First-principles data

Formula  Symmetry  Functional  Result
Li4CoSnO6  C2, #5  r2SCAN+U shifted to the HSE06 gap  refractive index along c* at a wavelength of 589 nm 2.18; n(589 nm) at 3° from the a axis 2.30; RI at 589 nm (along b) 2.31
KBeAmF6  P2_1/m, #11  r2SCAN shifted to the HSE06 gap  n(589 nm) at 52° from the a axis 1.47; 589 nm refractive index for polarization 29° off the c-axis 1.47; RI at 589 nm (along b) 1.48
SrB2Se6  Cmce, #64  r2SCAN+rVV10 shifted to the HSE06 gap  refractive index along the a axis at 589 nm 2.80; RI at 589 nm (along b) 2.49; nc(589 nm) 2.56
NaMnGeF5  C2/c, #15  r2SCAN+U shifted to the HSE06 gap  RI at 589 nm (along b) 1.55; n(589 nm) at 8° from the a axis 1.58; refractive index n for 589 nm light polarised almost normal to the a–b plane 1.59
BiZnVO5  P21/c  r2SCAN shifted to the HSE06 gap  n(589 nm) nearly ⊥ bc 2.18; 589 nm refractive index for polarization 3° off the c-axis 2.23; RI at 589 nm (along b) 2.26
AgBiCr2O8  I-4, #82  r2SCAN shifted to the HSE06 gap  refractive index perpendicular to the c axis at 589 nm 2.97; nc(589 nm) 2.73
PbFCl-type YOCl  -  r2SCAN shifted to the HSE06 gap  refractive index perpendicular to the c axis at 589 nm 2.01; nc(589 nm) 1.97
defect chalcopyrite MgGa2Se4  -  r2SCAN+rVV10 shifted to the HSE06 gap  refractive index perpendicular to the c axis at 589 nm 2.60; nc(589 nm) 2.62
NaGd2CuS4  Cmcm  r2SCAN shifted to the HSE06 gap  refractive index along the a axis at 589 nm 2.61; RI at 589 nm (along b) 2.55; nc(589 nm) 2.70
Rb2Al2P2S9  Pmn2_1, #31  r2SCAN+rVV10 shifted to the HSE06 gap  refractive index along the a axis at 589 nm 2.07; RI at 589 nm (along b) 2.13; nc(589 nm) 2.13
Mg2TiTa2O8  C2/c  r2SCAN+U shifted to the HSE06 gap  RI at 589 nm (along b) 1.85; 589 nm refractive index for polarization 43° off the c-axis 1.97; n(589 nm) at 42° from the a axis 2.26
Ra3PbSe4  Cmmm, #65  r2SCAN shifted to the HSE06 gap with spin–orbit coupling  refractive index along the a axis at 589 nm 2.78; RI at 589 nm (along b) 2.79; nc(589 nm) 2.90
Na2Si3P3  C2/m, #12  r2SCAN shifted to the HSE06 gap  589 nm refractive index for polarization 31° off the c-axis 2.98; n(589 nm) at 35° from the a axis 3.11; RI at 589 nm (along b) 3.35
C2H4CdIN5  P2_1/c, #14  r2SCAN+rVV10 shifted to the HSE06 gap  RI at 589 nm (along b) 1.77; n(589 nm) at 30° from the a axis 1.81; 589 nm refractive index for polarization 49° off the c-axis 1.89
Pr6N3S4Cl  Pnma  r2SCAN shifted to the HSE06 gap  refractive index along the a axis at 589 nm 2.71; RI at 589 nm (along b) 2.77; nc(589 nm) 2.74
Mn2Os(CN)6  P-31m, #162  r2SCAN shifted to the HSE06 gap  refractive index perpendicular to the c axis at 589 nm 2.00; nc(589 nm) 2.26